InAlP2 in the P-4m2 structure with 12.5% Mg occupancy of the Al sublattice (1.4×10²¹ cm⁻³), ordered alloy, periodic dopants in charge state q = 0, undoped lattice parameters from r2SCAN, w/o SOC
functional: HSE06 on r²SCAN geometries
remark: not checked against measurements
separation above the conduction band edge of the valley at 0.21 of the way from Γ to Z, undoped host: 0.135 eV
shift on doping of the conduction valley located 0.21 of the way from Γ to Z relative to the conduction band minimum: 0.014 eV
undoped-host energy of the conduction-band valley at R measured from the conduction band minimum: 0.323 eV
doping-induced change in the R conduction-valley energy relative to the CBM: -0.027 eV